r²SCAN run on Hf4ZnN2 (P21/m), neutral H interstitial, 28-atom cell finished: density of states within about 0.4 eV of the Fermi level = 0.288 states/eV per atom
DFT-LDA run on Zr3In2Al (P4/mmm) finished: density of states within about 0.4 eV of the Fermi level = 0.710 states/eV per atom
WC run on NiCu₅Al₂ (P4/mmm, No. 123), neutral antisite aluminum on the copper sublattice (AlCu) (next to 4 Al, 6 Cu and 2 Ni), cell size N_atoms = 32 finished: density of states within about 0.4 eV of the Fermi level = 0.336 states/eV per atom
r²SCAN run on Nb₂WAlC₂ (P3m1, No. 156), neutral niobium vacancy (VNb) (site 4 of 4), cell size N_atoms = 48 finished: density of states within about 0.4 eV of the Fermi level = 0.374 states/eV per atom
optPBE-vdW run on Ga₂Al₆N₇P (P3m1, No. 156) finished: density of states within about 0.4 eV of the Fermi level = 0.060 states/eV per atom
r²SCAN run on A15 triniobium aluminide, scandium at the niobium position (ScNb), 1-in-24 replacement finished: density of states within about 0.4 eV of the Fermi level = 1.093 states/eV per atom
MS-B86bl run on ScZr₉In₂ (P4/mmm, No. 123) finished: density of states within about 0.4 eV of the Fermi level = 1.100 states/eV per atom
TASK run on CaCu₂O₃ (Pmmn, No. 59) finished: density of states within about 0.4 eV of the Fermi level = 0.273 states/eV per atom
r²SCAN+SOC run on BaInO₃ (Pm3̄m, No. 221), cadmium at the indium position (CdIn), 1-in-7 replacement finished: density of states within about 0.4 eV of the Fermi level = 0.821 states/eV per atom
r²SCAN run on Ru7CoAl8 (Cmmm), neutral Co-on-Ru antisite (site 1 of 4), 32-atom cell finished: density of states within about 0.4 eV of the Fermi level = 0.692 states/eV per atom
rMS-RPBEl run on Au2Sb (P63/mmc), Sn substituting for Sb, 1 in 8 finished: density of states within about 0.4 eV of the Fermi level = 0.369 states/eV per atom
GGA-PBEsol run on FeRh₂Pt (P4/mmm, No. 123), neutral iron vacancy (VFe), cell size N_atoms = 32 finished: density of states within about 0.4 eV of the Fermi level = 1.042 states/eV per atom, spin polarisation near the Fermi level = 10.70 %, net spin moment of the cell = 26.61 μB, largest spin moment on one atom = 3.144 μB